First-principles data

BH₂F(ads) → BHF(ads) + H(ads) on the Rh(100) surface; RPBE//rev-vdW-DF2 (remark: no saddle, as the path falls straight to the products; further bonds break past the saddle); peak energy of the proposed reaction pathway with respect to the adsorbed reactant: 0.00 eV; apparent barrier along the proposed path, referenced to the gas-phase reactant: 0.04 eV
reaction AlH3(N(CH3)3)* → AlH2(N(CH3)3)* + H* on Al-terminated Al3Ta(110) precovered with 17.9 Ta per nm², cell cross-section 1.4 nm^2; rev-vdW-DF2 (remark: this method missed its lab check on clean surfaces' barriers; a bond is so stretched that an adsorbate may be little more than its pieces; an adsorbed state may be short-lived; it may split as it lands; no saddle, as the path falls straight to the products); peak energy of the proposed reaction pathway with respect to the adsorbed reactant: 0.10 eV
the reaction Al(CH3CH(CH2)CH3)(EtCp)* → Al(CH3CH(CH2)CH3)* + (EtCp)* on Al-terminated Ni2Al3(10-11); optB88-vdW//rev-vdW-DF2 (remark: the same calculation in rev-vdW-DF2 missed its lab check; an adsorbate's ring lies on the surface, and has nearly left its metal; no saddle, as the path falls straight to the products); peak energy of the proposed reaction pathway with respect to the adsorbed reactant: 0.18 eV
the reaction MoF5* → MoF4* + F* on Si-terminated tetragonal MoSi2(112) precovered with 19.4 Mo per nm², 1.24 nm² cell; rev-vdW-DF2 (remark: this method missed its lab check on clean surfaces' barriers; the surface itself rearranges; an adsorbed state may be short-lived; it may split as it lands; the barrier may be far too high, as the top wasn't joined to the reactant; no saddle, as the path falls straight to the products; further bonds break past the saddle); peak energy of the proposed reaction pathway with respect to the adsorbed reactant: 0.49 eV
reaction Ru(dmbd)(CO)2* → Ru(dmbd)(CO)* + CO* on Ru(10-15), dmbd: 2,3-dimethylbutadiene; rev-vdW-DF2 (remark: this method missed its lab check; a bond is so stretched that an adsorbate may be little more than its pieces; the path may not begin at the reactant's pose; no saddle, as the path falls straight to the products); peak energy of the proposed reaction pathway with respect to the adsorbed reactant: 0.00 eV
AlHCl₂(ads) → AlCl₂(ads) + H(ads) on the Co(0001) surface; RPBE//rev-vdW-DF2 (remark: a bond is so stretched that an adsorbate may be little more than its pieces; no saddle, as the path falls straight to the products; the top lies below the separated reactants or products); peak energy of the proposed reaction pathway with respect to the adsorbed reactant: -0.11 eV
reaction HBr* → Br* + H* on Si/Ti-terminated C54-TiSi2(131) (axes a < b < c); optB88-vdW//rev-vdW-DF2 (remark: the same calculation in rev-vdW-DF2 missed its lab check; probably too high; no saddle, as the path falls straight to the products; the top lies below the separated reactants or products); peak energy of the proposed reaction pathway with respect to the adsorbed reactant: -0.08 eV; apparent barrier along the proposed path, referenced to the gas-phase reactant: -0.79 eV
surface reaction Ru(CO)₅(a) → Ru(CO)₄(a) + CO(a) on Al-terminated RuAl(100) with Ru preadsorbed at 22.3 atoms nm⁻², cell cross-section 1.61 nm^2; rev-vdW-DF2 (remark: this method missed its lab check on clean surfaces' barriers; the program warned about an electronic state; an adsorbed state may be short-lived; it may split as it lands; the search may have missed a lower arrangement of the layer; no saddle was found on the path); peak energy of the proposed reaction pathway with respect to the adsorbed reactant: 0.12 eV